First-principles data

r2SCAN+rVV10 gives CsScC6Te2 (space group P2_1/m) a calculated band gap Eg of 0.00 eV.
r2SCANh predicts that enargite Cu3AsS4 has a magnetization M of 0.00 μ_B/atom.
HSE06+D3 gives WBS4 (space group P2_1) a calculated direct gap Eg^dir of 2.45 eV, a calculated Eg^SOC of 2.18 eV, a density ρ of 4.86 g/cm3 and an E_compound − E_competing phases of 26 meV/atom.
r2SCAN+rVV10 predicts that GaSiS (space group R-3m) has a density ρ of 3.37 g/cm3, an E_compound − E_competing phases of 27 meV/atom and a cohesive energy Ec of 4.13 eV per atom.
HSE06 hybrid DFT predicts that rubidium chromium oxide (Rb3Cr7O12) (space group C2/m) has a calculated band gap Eg of 3.62 eV.
r2SCAN meta-GGA gives intermetallic Ti3Ag2Al4 (space group P-3m1) a calculated band gap Eg of 0.00 eV.
r2SCAN+U gives interstitial H in LiMn4(PO4)3 (space group Pnma) a single-atom hydrogen binding energy in the host of -1.77 eV, a ΔV on adding one H atom of 2.1 Å³ and a difference in total cell magnetic moment (with minus without one interstitial H atom) of 1 Bohr magnetons.
r2SCAN+U predicts that W(AsO3)(AsO4) (space group P3) has an atomic volume of 14.8 Å^3/atom.